We ran B2GP-PLYP-D3(BJ)//ωB97X-D3(BJ) on the gas-phase dissociation C5Me5 → C9H12 (SMILES CC1=C(C)C(C)=C(C)[C]1) + CH3 (parent molecule: pentamethylcyclopentadienyl radical) (remark: not checked against measurements) and found that its bond dissociation energy D_0 is 4.45 eV. We ran ωB97M-V//ωB97X-D3(BJ) on gas-phase SnF2I fragmenting into SnFI and atomic fluorine (remark: not checked against measurements) and found that its bond dissociation energy D_0 is 2.97 eV. When gas-phase GeF2Br fragmenting into GeF2 and atomic bromine is calculated with r2SCAN-D4//ωB97X-D3(BJ) (remark: not checked against measurements), the bond dissociation energy D_0 is 1.35 eV. When the gas-phase dissociation Ag(MeCp) → Ag + MeCp is calculated with B2GP-PLYP-D3(BJ)//ωB97X-D3(BJ) (remark: not checked against measurements), the bond dissociation energy D_0 is 1.53 eV. When the gas-phase dissociation AlEt2Cl → AlEt2 + Cl is calculated with B2GP-PLYP-D3(BJ)//ωB97X-D3(BJ) (remark: not checked against measurements), the bond dissociation energy D_0 is 5.22 eV. We ran PBE0-D3(BJ)//ωB97X-D3(BJ) on the gas-phase dissociation TiF4(NCMe) → TiF4 + MeCN (NCMe: acetonitrile) (remark: not checked against measurements) and found that its bond dissociation energy D_0 is 0.50 eV. When the reaction PdI(g) → Pd(g) + I(g) is calculated with B2GP-PLYP-D3(BJ)//ωB97X-D3(BJ) (remark: not checked against measurements; includes a large, rough spin-orbit shift), the bond dissociation energy D_0 is 1.99 eV. We ran ωB97M-V//ωB97X-D3(BJ) on the gas-phase dissociation ZnHBr → ZnBr + H (remark: not checked against measurements) and found that its bond dissociation energy D_0 is 3.36 eV. We ran B2GP-PLYP-D3(BJ)//ωB97X-D3(BJ) on As2H4 → AsH2 + AsH2 (gas phase) (parent molecule: diarsane) (remark: not checked against measurements) and found that its bond dissociation energy D_0 is 2.02 eV. When the gas-phase dissociation SnMe3Br → SnMe2Br + CH3 is calculated with ωB97M-V//ωB97X-D3(BJ) (remark: not checked against measurements), the bond dissociation energy D_0 is 2.93 eV. When the reaction CoCl2(OH2)(g) → CoCl2(g) + H2O(g) is calculated with CCSD(T)//ωB97X-D3(BJ) (remark: not checked against measurements), the bond dissociation energy D_0 is 0.72 eV. When gas-phase WF2(NH2) fragmenting into WF(NH2) and atomic fluorine is calculated with ωB97M-V//ωB97X-D3(BJ) (remark: not checked against measurements; a ground state's spin is unsure), the bond dissociation energy D_0 is 5.69 eV. When the gas-phase dissociation Si(OH)2(OEt) → Si(OH)(OEt) + OH is calculated with PBE0-D3(BJ)//ωB97X-D3(BJ) (remark: not checked against measurements), the bond dissociation energy D_0 is 3.43 eV. We ran B2GP-PLYP-D3(BJ)//ωB97X-D3(BJ) on the gas-phase dissociation Si(iBu)F3 → Si(iBu)F2 + F (remark: not checked against measurements) and found that its bond dissociation energy D_0 is 6.99 eV. We ran PBE0-D3(BJ)//ωB97X-D3(BJ) on the reaction Ir(NH2)3(g) → Ir(NH2)2(g) + NH2(g) (remark: not checked against measurements; includes a large, rough spin-orbit shift) and found that its bond dissociation energy D_0 is 3.43 eV. When the gas-phase dissociation ZnEt(SMe) → Zn(SMe) + C2H5 is calculated with CCSD(T)//ωB97X-D3(BJ) (remark: not checked against measurements), the bond dissociation energy D_0 is 2.97 eV. We ran PBE0-D3(BJ)//ωB97X-D3(BJ) on the gas-phase dissociation CF3OO → CF3O + O (parent molecule: trifluoromethylperoxyl radical) (remark: not checked against measurements) and found that its bond dissociation energy D_0 is 2.62 eV. We ran PBE0-D3(BJ)//ωB97X-D3(BJ) on the gas-phase dissociation SnH3(OSiMe3) → SnH3 + OSiMe3 (remark: not checked against measurements) and found that its bond dissociation energy D_0 is 3.87 eV. We ran ωB97M-V//ωB97X-D3(BJ) on the gas-phase dissociation BMe2(PH3) → BMe2 + PH3 (remark: not checked against measurements) and found that its bond dissociation energy D_0 is 0.86 eV. When the gas-phase dissociation AlH2Cl → AlHCl + H is calculated with r2SCAN-D4//ωB97X-D3(BJ) (remark: not checked against measurements), the bond dissociation energy D_0 is 3.38 eV. We ran r2SCAN-D4//ωB97X-D3(BJ) on the gas-phase dissociation Si(tBu)F3 → Si(tBu)F2 + F (remark: not checked against measurements) and found that its bond dissociation energy D_0 is 6.85 eV. When the gas-phase dissociation Co(SiCl3)(CO)3 → Co(CO)3 + SiCl3 is calculated with B2GP-PLYP-D3(BJ)//ωB97X-D3(BJ) (remark: not checked against measurements; the double hybrid and the other functionals disagree; spin-contaminated), the bond dissociation energy D_0 is 3.94 eV. We ran PBE0-D3(BJ)//ωB97X-D3(BJ) on the gas-phase dissociation GeCl2(NCMe) → GeCl(NCMe) + Cl (NCMe: acetonitrile) (remark: not checked against measurements) and found that its bond dissociation energy D_0 is 3.96 eV. When the gas-phase dissociation Ga(SMe)3 → Ga(SMe)2 + SMe is calculated with r2SCAN-D4//ωB97X-D3(BJ) (remark: not checked against measurements), the bond dissociation energy D_0 is 3.23 eV.